Calculated properties

According to PET-OMat-S (machine-learned potential), orthorhombic Cu2Co2AlTa [Imm2, no. 44] (remark: doubtful: the cell and its end members may not have kept one structure) has a formation energy referenced to the F-43m phases of TaAlCo4 and TaAlCu4 of 5.015 meV per atom.